Simulation summary

With ωB97M-V//ωB97X-D3(BJ), we obtain for the gas-phase reaction of CuI with CH3OH giving the oxidative-addition product CuH(CH3O)I (remark: this method missed its lab check on activation energies) a Δ‡H at 298 K (triplet PES, referenced to separated reactants) of 290.2 kJ/mol.
With r2SCAN-D4//ωB97X-D3(BJ), we obtain for the gas-phase dissociative ionization e⁻ + NbHEt4 → NbEt4⁺ (rearranged) + H + 2 e⁻ (remark: not checked against measurements) a 0 K thermochemical limit for the reaction of 7.92 eV.
Calculations on the C-Li pair (C_O–Li_i) in alpha-quartz silicon dioxide (space group #154) (net spin 1 μB at charge +2 and 2 μB at charge +1, in a metastable form at charge +2) with hybrid DFT (HSE06) (remark: one charge is never the lowest (negative U); it has rearranged away from the named sites; the pair isn't bound at some charges; such energies were too low in their lab check) yield a classical (Franck-Condon) emission energy for radiative electron capture at charge +2 of 5.93 eV and a vertical photoionization energy for hole emission from charge state +2 of 1.89 eV.
With DFT (r2SCAN), we obtain for a Pb atom occupying a Zn lattice site (Pb_Zn) in zinc(II) oxide (neutral) a Pb off-centering distance d_off of 0.08 Å.
Calculations on a Zn atom (bonded to 4 O at 1.96 to 2.09 Å) in amorphous In-Ga-Zn oxide (In:Ga:Zn = 2:3:1) (defect-free, quenched sample 7) with LAK on r2SCAN geometries (remark: such values missed their lab check; a learned potential made the glass) yield a nuclear quadrupole coupling constant C_Q of ⁶⁷Zn of 10.5 MHz.
Calculations on the reaction MoOF4* → MoOF3* + F* on Mo(110) precovered with 3.6 C2H5 per nm² (1.12 nm² cell) with harmonic transition-state theory on optB88-vdW//rev-vdW-DF2 (remark: the same calculation in rev-vdW-DF2 missed its lab check on clean surfaces' barriers; the barrier may be too high, as the path starts above the reactants' lowest state; may be too fast, as any rise to the separated fragments isn't counted) yield a log10 of the reactive sticking coefficient at 300 °C, neglecting site blocking by the layer of 0.0.
With r2SCAN+rVV10, we obtain for a shorted metal/ferroelectric/metal capacitor with a tetragonal PbTiO3 (001) film (space group P4mm) between a SrO-ended SrRuO3(001) bottom contact and a Pd(001) top contact (17 cation planes thick, ending in TiO2, cubic perovskite SrRuO3 and fcc Pd strained to fit the film, abrupt single-domain model, polarized toward the top interface, planes counted from the interface that the polarization points away from) (remark: not checked against measurements) an out-of-plane polar cation–anion displacement δz in cation plane 7 of 0.16 Å, an out-of-plane polar cation–anion displacement δz in cation plane 8 of 0.18 Å, an out-of-plane polar cation–anion displacement δz in cation plane 9 of 0.16 Å, an out-of-plane polar cation–anion displacement δz in cation plane 10 of 0.18 Å, an out-of-plane polar cation–anion displacement δz in cation plane 11 of 0.16 Å and an out-of-plane polar cation–anion displacement δz in cation plane 12 of 0.18 Å.
With r2SCAN on r2SCAN+rVV10 geometries, we obtain for a C atom (in C2H5Zn; bonded to 3 H and C) of reacted ZnEt2 (split into C2H5Zn (on N) and C2H5 (on Si)) on bare β-Si3N4(10-10) (coverage 0.76 per nm²) (remark: other products may be lower) a Bader effective charge of carbon in the ground state of 0.06 e, a Bader charge of C with the core hole (hole charge included) of -1.08 e and a number of electrons gained by the adsorbate on core-hole formation from Bader analysis, which overestimates the charge transfer of 0.13.
Calculations on a Zn atom occupying a Ge lattice site (Zn_Ge) in argutite (germanium oxide) (net spin 2 μB at charge 0 and 1 μB at charge -1, in a metastable form at charge 0) with DD-r2SCAN (remark: a lower electronic state was found; from an extrapolated curve; such values missed their lab check) yield a reorganization energy in charge state 0, from the optimized geometry of charge state -1 of 1.86 eV and a S (q = 0, from the q = -1 geometry) of 48.
With hybrid DFT (HSE06), we obtain for a Gd atom occupying a Zn lattice site (Gd_Zn) in zinc telluride a r_min(Gd–Te), charge state q = +1 of 2.92 Å, a magnitude of the Gd displacement from its lattice site for defect charge +1 of 1.99 Å, a r_min(Gd–Zn), charge state q = 0 of 2.87 Å, a magnitude of the Gd displacement from its lattice site for defect charge 0 of 2.31 Å, a r_min(Gd–Zn), charge state q = -1 of 2.83 Å and a magnitude of the Gd displacement from its lattice site for defect charge -1 of 0.29 Å.
With optB88-vdW on rev-vdW-DF2 geometries, we obtain for an ordered monolayer of the phosphonic acid C6H7O3P (R-PO(OH)2 → RPO3H* + ½ H2, R = phenyl) on clean Rh(111) single-crystal surface (4.02 molecules per nm², 2 per cell) (remark: not checked against measurements; noisy by about 0.05 eV) a work function of the bare surface of 5.45 eV.
Calculations on an Ag atom inserted into amorphous Si3N4 (charge +1, mean over cells) with DFT (r2SCAN) (remark: not checked against measurements; a learned potential made the glass; a lower path may be missing; the guest binds to a flaw of the glass in some cells) yield a barrier for 10 Å migration out of its deepest site of 3.59 eV.
With ωB97X-D3(BJ), we obtain for the transition state of the gas-phase protolysis ZrCl3F + HF → ZrCl2F2 + HCl (singlet path) an absolute frequency of the imaginary mode of 499 cm⁻¹ and a net Hirshfeld charge on the first reactant moiety of 0.04 e.
Calculations on interstitial O near the interface of SiO2 on the polar faces of GaN (0.1 Å into the GaN from interface 1, the Ga face, (0001), of GaN against SiO2, bonded to 2 Si at charge 0, bonded to 2 Ga at charge -2) with hybrid DFT (HSE06) (remark: one site in one model) yield a net spin magnetic moment in charge state -2 of 0.00 μB, a nearest-neighbour distance of the O atom (O–Ga), q = -2 of 1.858 Å and an IAO charge of the O atom, charge state -2 of -0.80 e.
Calculations on a surface Al atom (bonded to 4 O and F; 6.3 Å below the adsorbate-free surface's top heavy atom) beside intact adsorbed MgCp2 on a-Al2O3 with F coverage of 7.2 nm⁻² (coverage 0.90 per nm²) with r2SCAN ΔSCF on r2SCAN+rVV10 geometries (remark: its lab check passed, but had no case like this; one small patch, and a learned potential made the glass; the surface is metastable, as it has a lower form; partly dissociated, with a bond stretched by over 18%; a bond of the surface opens) yield a XPS chemical shift of Al 2p3/2 from the substrate component of -0.45 eV, an initial-state term of ΔEB(Al 2p3/2) relative to the substrate line of -0.42 eV and a final-state relaxation term in BE(Al 2p3/2) − BE(substrate Al 2p3/2) of -0.03 eV.
Calculations on CoH(PF3)4 on Si-terminated CoSi2(111) with 4.7 I atoms per nm² preadsorbed (1.49 nm² cell) with rev-vdW-DF2 (remark: this method missed its lab check on clean surfaces) yield a chemisorption or physisorption energy (negative if bound) of -0.48 eV and a change in adsorbate binding energy from the clean surface (positive = weakened, negative = strengthened) of 0.07 eV.
Calculations on the metal atom (of those within 4 Å) whose 1s level changes most at interstitial H (charge +1) in amorphous Ga-Zn oxide (Ga:Zn = 1:5) with DFT (r2SCAN) (remark: such values missed their lab check; a learned potential made the glass; some sites include a lasting rearrangement of the glass) yield a max abs(C_Q) of ⁷¹Ga for 6 sites with Ga as that atom of 23.3 MHz and a std. dev. (1σ) of abs(C_Q) for ⁷¹Ga over 6 sites where the atom is Ga of 3.1 MHz.
Calculations on an ordered monolayer of the phosphonic acid C11H25O4P (R-PO(OH)2 → RPO3H* + ½ H2, R = 11-hydroxyundecyl) on clean Ag(111) single-crystal surface (3.97 molecules per nm², 2 per cell) with r2SCAN+rVV10 on rev-vdW-DF2 geometries (remark: not checked against measurements) yield a SAM formation energy per molecule vs the unfunctionalized surface and gas-phase precursor (negative if exothermic) of -2.34 eV and a work function of the bare surface of 4.55 eV.
With RPBE, we obtain for a Si dangling bond (backed by three Si, a centre of the Pb family) near the interface of SiO2-covered Si(110) capped with HfO2 (0.8 Å into the Si from interface 4, the lower (110) face of Si against SiO2, total charge 0, reaction: Si• + H2 → Si-H + H) (remark: one path at one site in one model; the same calculation in HSE06 missed its lab check) a reaction energy ΔEr with non-interacting reactants and non-interacting products of 1.39 eV.
Calculations on an O atom (bonded to 3 Al at 1.72 to 2.02 Å; 2.4 Å from the defect's centre; 2.3 Å into the amorphous Al2O3 from the interface) at an O vacancy (charge 0; 3.8 Å into the amorphous Al2O3 from the interface) in a stack of Al2O3 on Si(001) with hybrid DFT (HSE06) (remark: one small model of the interface; includes a wider rearrangement of the stack) yield a q_O (IAO, ground state) of -0.91 e.
With DFT (r2SCAN), we obtain for Zn2SnO4 (P4122) doped with 3.1×10^21 cm^-3 Cl on O sites (6.25% substitution) (periodic array of neutral dopants, site beside 3 Zn and 1 Sn, at the undoped r2SCAN lattice, no spin-orbit coupling) (remark: not checked against measurements) an EF relative to the CB edge of 1.852 eV.
With DD-PBE0 on HSE06 geometries, we obtain for vanadium (V, which isn't a vacancy) on Hf's site in monoclinic HfO2 (space group P21/c) (charge 0, spin 1/2, about C1 symmetry, nucleus: V with 7 O at 1.84 to 2.34 Å, part of the defect and with the most spin) (remark: transition-metal guests' couplings missed their lab check; the orbital term is left out, and may be large) an isotropic ⁵¹V hyperfine coupling constant of -131 MHz and a ⁵¹V anisotropic hyperfine coupling constant b (A∥ = A_iso + 2b) of 98.6 MHz.
With r2SCAN+rVV10, we obtain for one Pb atom on free-standing monolayer 1T-TiS2 with two S vacancies, one in each face and as close as they can be (remark: this method missed its lab check; the empty opening is metastable) an E_ads at the most favorable site, referenced to the isolated atom, positive for binding of 2.97 eV, a transition-state energy for penetration relative to the free atom of -1.38 eV, an energy relative to bulk Pb at its deepest site of 0.13 eV, a transition-state energy of through-layer migration, bulk lead as reference of 1.72 eV, an energy relative to an adatom on the pristine sheet at its deepest site of 0.32 eV and a transition-state energy for passing through the sheet, relative to an adatom on the pristine sheet of 1.91 eV.
With DD-RSH-CAM, we obtain for interstitial Mn in HfZrO4 (space group Cmmm) (remark: a lower state may be missing; less sure for a partly filled d or f shell; a charge may not be stable; this method missed its lab check) a (3-/-) defect level above the top of the valence band of 6.34 eV and a (3-/-) defect level below the bottom of the conduction band of 0.18 eV.